Calculated properties

Crystal; Symmetry; Case; Functional; Remark; Result
hydroxylated monoclinic HfO2(-111), with 2.3 terminal OH and 2.3 bridging OH per nm²; -; "band of the Mo-C stretch of C bonded to Mo and O (the higher in wavenumber of 2 such; one mode per cell) at the reacting site after the step Mo(CO)6 → Mo(CO)5* + CO, 1.3 nm² cell"; r²SCAN+rVV10; "such values missed their lab check in r2SCAN+rVV10; the product may have lower forms"; "harmonic frequency 480 cm-1; harmonic vibrational frequency upon H-to-D isotopic substitution 480 cm-1"
reaction Rh(C2H4)2(acac)* → Rh(C2H4)2* + acac* on Rh(211) precovered with 7.9 NH per nm²; -; 1.78 nm² cell, acac: acetylacetonate; r²SCAN+rVV10//rev-vdW-DF2; "the same calculation in rev-vdW-DF2 missed its lab check on clean surfaces' barriers; the slab's lower magnetic state isn't used"; "reaction barrier measured from the adsorbed reactant 1.91 eV; Ea,app (from the gas-phase reactant) 0.34 eV"
B3 AlAs; -; defect pair of O incorporated on the As sublattice and an Al vacancy defect (O_As–Vac_Al), charge -2, atom: As with 3 Al at 2.40 to 2.41 Å, 2.2 Å from the defect; HSE06 ΔSCF on r²SCAN geometries; "such values missed their lab check; one k-point can split like atoms by about 0.3 eV"; binding-energy shift of the As 3d photoemission peak from its position in the defect-free material -1.50 eV
(101)-oriented alpha-cristobalite SiO₂ with 4.9 Q3 Si-OH surface sites per nm²; -; "band of the bend of OH bonded to Si (the higher in wavenumber of 2 such; one mode per cell) at the reacting site after the step O-H* + Hf(MeCp)2Me(OMe) → O-Hf(MeCp)Me(OMe)* + MeCpH, A_cell = 1.6 nm²"; r²SCAN+rVV10; "such values missed their lab check in r2SCAN+rVV10; the product may have lower forms"; "harmonic frequency 1076 cm-1; harmonic vibrational frequency upon H-to-D isotopic substitution 797 cm-1"
reaction H2* → 2 H* on Si-terminated PtSi(011) (axes b < a < c) precovered with 6.3 Cl per nm²; -; lateral cell area: 1.58 nm²; harmonic transition-state theory on RPBE//rev-vdW-DF2; the surface itself rearranges; "log10 of the forward rate constant in s⁻¹ at 200 °C 0.6; log10 of the forward rate constant in s⁻¹ at 300 °C 2.0; log10 of the forward rate constant in s⁻¹ at 400 °C 3.1; 300 °C reverse rate constant per site at unit coverages, log10(k/s⁻¹) 7.9; base-10 logarithm of the reaction probability per incident gas molecule at 300 °C, if not blocked by the layer -9.5"
Al₂Cu; I4/mcm; C16 phase, pure shear stress on the (011) plane in the [111̄] direction; r2SCAN; -; "length of the most stretched Cu–Al bond at 10.5% shear strain 2.688 Å; length of the most stretched Cu–Al bond at 14% shear strain 2.744 Å; length of the most stretched Cu–Al bond at 17.5% shear strain 2.813 Å; length of the most stretched Cu–Al bond at 21% shear strain 2.886 Å; length of the most stretched Cu–Al bond at 22.6% shear strain 2.971 Å; length of the most stretched Cu–Al bond at 24.5% shear strain 3.076 Å"
bare amorphous Al2O3; -; one impact of a neutral 35 eV Ar atom, incident along the normal, aimed at a point 0.1 Å from the highest atom, which is O, on a line that passes 0.10 Å from O at the top and 1.49 Å from Al 0.5 Å below the top, slab at 0 K, depths below the host's highest atom, negative above it; r²SCAN molecular dynamics; "the total energy wasn't well conserved; one trajectory, not a mean; a learned potential made the glass"; "instantaneous projectile kinetic energy (t = 1 fs) 35.01 eV; instantaneous projectile kinetic energy (t = 6 fs) 34.83 eV; instantaneous projectile kinetic energy (t = 11 fs) 32.91 eV; instantaneous projectile kinetic energy (t = 17.2 fs) 20.64 eV; instantaneous projectile kinetic energy (t = 19.5 fs) 15.10 eV; instantaneous projectile kinetic energy (t = 25.8 fs) 5.42 eV"
reaction ScCp2Cl* → Sc(cyclo[CCHCHCHCH])CpCl* + H* on Al/Sc-terminated Al3Sc(111) precovered with 2.5 (Cp) per nm²; -; lateral cell area: 2.03 nm²; harmonic transition-state theory on optB88-vdW//rev-vdW-DF2; "the same calculation in rev-vdW-DF2 missed its lab check on clean surfaces' barriers; an adsorbed state may be short-lived; the surface itself rearranges; may be too fast, as any rise to the separated fragments isn't counted"; "log10 of the forward rate constant in s⁻¹ at 200 °C 0.6; log10 of the forward rate constant in s⁻¹ at 300 °C 2.6; log10 of the forward rate constant in s⁻¹ at 400 °C 3.9"
a single In adatom on bare monoclinic ZrO2(-111); -; -; transition-state theory on rev-vdW-DF2 with r²SCAN+rVV10's prefactor; the same calculation in r2SCAN+rVV10 missed its lab check on barriers; "per-path rate constant for hopping in the direction with the second-lowest barrier at 25 °C 1.2e+06 s⁻¹; per-path rate constant for hopping in the direction with the second-lowest barrier at 100 °C 2.4e+07 s⁻¹; per-path rate constant for hopping in the direction with the second-lowest barrier at 250 °C 7.5e+08 s⁻¹; per-path rate constant for hopping in the direction with the second-lowest barrier at 400 °C 5e+09 s⁻¹"
free-standing α-Al₂O₃(0001) slab (corundum, R3̄c) with 7 cation layers; -; Miller indices for a 4.8 × 4.8 × 13.0 Å cell, 2×2 supercell, unpassivated, 2 Mg_Al + 1 V_O per 78 Å² cell, dopants in the subsurface cation layer; r²SCAN+rVV10; not checked against measurements; "mean doping-induced bond-vector change in cation layer 1 from the dopant-side face 0.22 Å; mean doping-induced bond-vector change in cation layer 2 from the dopant-side face 0.22 Å; mean doping-induced bond-vector change in cation layer 3 from the dopant-side face 0.13 Å; mean doping-induced bond-vector change in cation layer 4 from the dopant-side face 0.03 Å; mean doping-induced bond-vector change in cation layer 5 from the dopant-side face 0.01 Å; mean doping-induced bond-vector change in cation layer 6 from the dopant-side face 0.00 Å"
elementary step Al(acac)(CH₃)* → Al(CH₃)* + acac* on Ru(101̄1); -; acac: acetylacetonate; optB88-vdW//rev-vdW-DF2; this method puts whole depositions too far uphill; ΔE of reaction with adsorbates at infinite separation 0.47 eV
ZnGaInO₄; P2/m; defect pair of Al incorporated on the Zn sublattice and the O self-interstitial (Al_Zn–Oᵢ), ordered cations, spin moment of 0 μB in the +1 charge state and 1 μB in the 0 charge state, with the +1 state in a metastable geometry; r2SCAN; "one charge is never the lowest (negative U); this method missed its lab check"; "E(0/+1) - E_VBM 0.79 eV; E_CBM - E(0/+1) 1.00 eV"
bond-breaking attack by aqueous HF₂⁻, with NH₄⁺ present, on the Si–O bond of the low-k SiOCH model cluster Si(OSiH₃)₂(CH₃)–OSiH₃; -; 3 additional explicit water molecules, 1 M preassociated etchant, alternative associative pathway, not the lowest path found; ωB97M-V/SMD//B3LYP-D4; this method missed its lab check; Gibbs free energy barrier at 25 °C (largest rise from the reactants or any preceding minimum) 65.8 kJ/mol
4H-SiC; P63mc; B on Si's site next to interstitial C, in its lowest form at each charge; HSE06; not checked against measurements; "change in defect formation energy at -1.5% volumetric strain under hydrostatic deformation, charge state +1, Fermi level at the VBM 44 meV; change in defect formation energy at +1.5% volumetric strain under hydrostatic deformation, charge state +1, Fermi level at the VBM -44 meV; formation energy at -2% (001) biaxial strain relative to the unstrained crystal, charge state +1, Fermi level at the valence band maximum 226 meV; formation energy at +2% (001) biaxial strain relative to the unstrained crystal, charge state +1, Fermi level at the valence band maximum -110 meV; change in defect formation energy at -1% strain under uniaxial stress along [100] for charge state +1, most favorable orientation, Fermi level at the VBM -24 meV; change in defect formation energy at +1% strain under uniaxial stress along [100] for charge state +1, most favorable orientation, Fermi level at the VBM -67 meV"
gas-phase protolysis Ru(dmpd)2 + CH3OH → Ru(CH3O)(dmpd) + Hdmpd; -; Hdmpd: 2,4-dimethyl-1,3-pentadiene, dmpd: 2,4-dimethylpentadienyl; PW6B95-D3(BJ)//ωB97X-D3(BJ); the same calculation in ωB97M-V missed its lab check on transition metals' reaction enthalpies; ΔHr(T = 298 K) 134.1 kJ/mol
HfZrO4; P21; interstitial Pd, an ordered alloy, in the growth that favours it most, with chemical potentials relative to the elements of 0 eV for Pd; r²SCAN with HSE06 band edges; "a lower state may be missing; an unsure finite-size correction; not checked against measurements"; energy of formation for net charge +4 with the electron chemical potential at the VBM -2.48 eV
hexagonal La₂O₃; P3̄m1; defect pair of N incorporated on the O sublattice and N incorporated on the O sublattice (N_O–N_O), q = +3, on a 4-fold coordinated O site, C2h; PBEsol at r²SCAN's lattice; -; N-N bond distance at the defect site 1.183 Å
clean NiSi(010) (Pnma setting, b the shortest axis); -; "surface Ni atom (bonded to 5 Si, and to I of the adsorbate; 0.3 Å above the adsorbate-free surface's top heavy atom) beside intact adsorbed HI, adsorbed at an areal density of 0.89/nm²"; r²SCAN on r²SCAN+rVV10 geometries; "the thin slab distorts; the surface is metastable, as it has a lower form; at best metastable, as a reacted form is lower"; "Bader effective charge of nickel in the ground state -0.31 e; Q_Bader of Ni (final state, incl. core-hole charge) 0.06 e"
CH₃NH* → CH₃N* + H* on Ni₂Al₃(101̄1); -; -; non-spin-polarized r²SCAN+rVV10//rev-vdW-DF2 in VASP; "the same calculation in rev-vdW-DF2 missed its lab check; these minima needn't be the lowest"; "forward barrier height from the neighboring reactant-side minimum to the saddle point 1.215 eV; reverse reaction barrier, Eb,rev, from the minimum reached by downhill relaxation from the TS to the product side 0.659 eV"
reaction Hf(HCl)Cp2NCl* → HfCp2NCl* + HCl* on Hf/N-terminated HfN(100); -; -; r²SCAN+rVV10//rev-vdW-DF2; "the same calculation in rev-vdW-DF2 missed its lab check; a reactant or product has no intact minimum"; reaction barrier measured from the adsorbed reactant 0.01 eV
amorphous gallium zinc oxide with an atomic Ga:Zn ratio of 1:5; -; "O atom (neighbours Zn at 1.87 Å (which has 4 O), Ga at 1.87 Å (3 O), Zn at 1.91 Å (4 O); 2.42 Å from the defect) at an O vacancy (charge 0; the missing O was bonded to 1 Ga and 3 Zn; nearest metals Ga at 1.5 Å, Zn at 1.6 Å, Zn at 2.7 Å, Zn at 2.8 Å and Zn at 3.1 Å)"; r²SCAN with a full core hole; "such values missed their lab check; a learned potential made the glass"; "O K-edge NEXAFS onset shift referenced to the same atom without the defect -0.51 eV; change in oxygen K-edge X-ray absorption centroid energy from that of the same atom without the defect 0.34 eV"
amorphous In-Ga-Zn oxide (In:Ga:Zn = 1:4:1); -; "Ga atom (bonded to 5 O; to 4 O without the defect; 3.46 Å from the defect) at an O vacancy holding two H (charge 0; as two H on metals; the missing O was bonded to 1 In, 1 Ga and 1 Zn; nearest metals Ga at 1.7 Å, Zn at 2.1 Å, In at 2.3 Å, Ga at 3.3 Å and Ga at 3.7 Å)"; r2SCAN; "such values missed their lab check; a learned potential made the glass"; "quadrupole interaction constant C_Q of the ⁷¹Ga nucleus -22.2 MHz; electric field gradient asymmetry parameter 0.27"
heterostructure of monolayer MoS₂ on polar monolayer CuInP₂Se₆; -; 2×2 stacked on 1×1, lattice mismatch accommodated by straining the polar layer, when its dipole moment, initially directed away from MoS₂, is reversed; rev-vdW-DF2; "not checked against measurements; sensitive to the choice of valence shells"; change in areal energy density -1.59 meV/Å^2
aqueous reaction H2O + H12OSi6 (SMILES O[SiH]1[SiH2][SiH2][SiH2][SiH2][SiH2]1) → SiH(OH)2(SiH2SiH2SiH2SiH2SiH3); -; in pure water, 1 M undissociated molecules, continuum solvation only; LC-ωPBE-D3(BJ)/SMD//B3LYP-D4; checked against only a few measurements; ΔG at 25 °C -66.0 kJ/mol
amorphous gallium zinc oxide with an atomic Ga:Zn ratio of 5:1; -; "O atom (bonded to 3 Ga; 3.23 Å from the defect) at an O vacancy (charge 0; the missing O was bonded to 3 Ga; nearest metals Ga at 1.6 Å, Ga at 1.6 Å, Ga at 2.9 Å, Zn at 3.7 Å and Ga at 3.7 Å)"; LAK on r²SCAN geometries; "such values missed their lab check; a learned potential made the glass"; C_Q(¹⁷O) 5.40 MHz
hydrogen-terminated silicon (110) surface with a single hydrogen atom on every outermost silicon atom; -; ordered monolayer of the alkene C14H28 (Si-H* + R-CH=CH2 → Si-CH2CH2R*, R = dodecyl), 3.19 molecules/nm², 2 per cell; BEEF-vdW on rev-vdW-DF2 geometries; "this kind of calculation missed its lab check; such changes were mostly too negative"; vacuum level shift ΔE_vac on coating, excluding band bending -0.52 eV
amorphous indium gallium oxide with an atomic In:Ga ratio of 3:1; -; "O atom (bonded to 3 In and 1 Ga; 2.44 Å from the defect) at an O vacancy holding two H (charge 0; as two H on metals; the missing O was bonded to 3 In and 1 Ga; nearest metals Ga at 2.1 Å, In at 2.2 Å, In at 2.2 Å, In at 2.3 Å and In at 3.6 Å)"; LAK on r²SCAN geometries; "such values missed their lab check; a learned potential made the glass"; C_Q(¹⁷O) 1.99 MHz
the reaction CH3N(CH2)CH2CH2N(CH3)CH3* → CH3N(CH3)CH2CH2NCH3* + CH2* on Al-terminated NiAl(100); -; -; harmonic transition-state theory on r²SCAN+rVV10//rev-vdW-DF2; "the same calculation in rev-vdW-DF2 missed its lab check on barriers; the program warned about an electronic state"; "log10 of the forward rate constant in s⁻¹ at 200 °C 5.0; log10 of the forward rate constant in s⁻¹ at 300 °C 6.6; log10 of the forward rate constant in s⁻¹ at 400 °C 7.7; 300 °C reverse rate constant per site at unit coverages, log10(k/s⁻¹) -4.9"
amorphous indium gallium oxide with an atomic In:Ga ratio of 1:1; -; Ga atom (bonded to 4 O at 1.82 to 1.91 Å) (the 2nd highest in coupling of 3 such), no defects, quench #6; LAK on r²SCAN geometries; "such values missed their lab check; a learned potential made the glass"; quadrupole interaction constant C_Q of the ⁷¹Ga nucleus 12.4 MHz
amorphous indium zinc oxide with an atomic In:Zn ratio of 1:2; -; "Zn atom (bonded to 5 O; 2.30 Å from the defect) at an O vacancy (charge +2; the missing O was bonded to 2 In and 2 Zn; nearest metals Zn at 2.3 Å, Zn at 2.3 Å, In at 2.7 Å, In at 3.0 Å and Zn at 3.0 Å)"; HSE06 on r²SCAN geometries; "such values missed their lab check; a learned potential made the glass"; electric quadrupole interaction constant C_Q(⁶⁷Zn) 21.0 MHz
interstitial oxygen near the interface between amorphous HfO₂ and the underlying amorphous SiO₂; -; host a-HfO₂, depth from interface 1: 6.0 Å, bonded neighbors: 2 O at q = +2, 3 Hf at q = -2; HSE06; one site in one model; "net spin magnetic moment in charge state 0 0.00 Bohr magnetons; nearest-neighbour distance of the O atom (O–O), q = 0 1.434 Å; intrinsic atomic orbital charge, O atom, q = 0 -0.42 e"
acidic hydrolysis of Ge(OH)F₂-OSiH₃ (model cluster for the oxide of SiGe) at its Ge–O bond using H₃O⁺ in aqueous medium; -; 3 extra explicit H2O, [etchant] = 1 M, associative pathway; ωB97M-V/C-PCM//B3LYP-D4; "this method missed its lab check; the change with temperature is unreliable; probably too high, as the hydronium must stay beside the bond"; "common logarithm of the transition-state theory (TST) rate per bond per second in 1 molar etchant at 80 °C 1.3; common logarithm of the transition-state theory (TST) rate per bond per second in 1 molar etchant at 160 °C 1.3"